Simulation summary

We ran r2SCAN ΔSCF on r2SCAN+rVV10 geometries on a surface Al atom (bonded to F and 2 O, and to F of the adsorbate; 1.0 Å below the adsorbate-free surface's top heavy atom) beside intact adsorbed WF6 on a-Al2O3 with F coverage of 7.2 nm⁻² (at a coverage of 0.90/nm²) (remark: its lab check passed, but had no case like this; one small patch, and a learned potential made the glass; the surface is metastable, as it has a lower form; a bond of the surface opens) and found that its core-level Al 2p3/2 binding-energy shift (relative to the substrate's own line) is 0.11 eV, its initial-state part of the Al 2p3/2 shift (relative to the substrate's own line) is -0.50 eV and its final-state (screening) part of the Al 2p3/2 shift (relative to the substrate's own line) is 0.61 eV.
When a surface Al atom (bonded to 6 Ni and 2 Al, and to O of the adsorbate; 0.2 Å above the adsorbate-free surface's top heavy atom) beside intact adsorbed hexafluoroacetylacetone (enol) on clean (110)-oriented NiAl surface (at a coverage of 1.08/nm²) is calculated with r2SCAN ΔSCF on r2SCAN+rVV10 geometries (remark: its lab check passed, but had no case like this), the core-level Al 2p3/2 binding-energy shift (relative to the substrate's own line) is 0.44 eV, the initial-state part of the Al 2p3/2 shift (relative to the substrate's own line) is 0.45 eV and the final-state (screening) part of the Al 2p3/2 shift (relative to the substrate's own line) is -0.01 eV.
We ran PBEsol ΔSCF on r2SCAN+rVV10 geometries on a surface Al atom (bonded to 6 Ru and 3 Al, and to In of the adsorbate; level with the adsorbate-free surface's top heavy atom; one of 2 alike) beside reacted InMe3 (split into CH3In (on Al and Ru) and 2 × CH3 (on Al and Ru)) on bare RuAl(110) (coverage 1.00 per nm²) (remark: its lab check passed, but had no case like this; other products may be lower) and found that its core-level Al 2p3/2 binding-energy shift (relative to the substrate's own line) is 0.29 eV.
We ran HSE06 ΔSCF on r2SCAN+rVV10 geometries on an Al atom (in C2H6Al; bonded to 2 C, and to 2 O of the surface) of reacted AlMe3 (split into C2H6Al (on O) and CH3 (on Si)) on amorphous SiO2 with 4.1 OH groups/nm² (at a coverage of 0.69/nm²) (remark: not checked against measurements; one small patch, and a learned potential made the glass; the surface is metastable, as it has a lower form; other products may be lower) and found that its core-level Al 2p3/2 binding-energy shift (relative to Al bonded to 3 C in gaseous AlMe3) is -0.24 eV.
We ran PBEsol ΔSCF on r2SCAN+rVV10 geometries on a surface Al atom (bonded to 3 N, and to Cl of the adsorbate; 0.1 Å below the adsorbate-free surface's top heavy atom) beside intact adsorbed SiMe3Cl on bare AlN(10-10) (coverage 1.08 per nm²) (remark: its lab check passed, but had no case like this; at best metastable, as a reacted form is lower) and found that its core-level Al 2p3/2 binding-energy shift (relative to the substrate's own line) is 0.64 eV.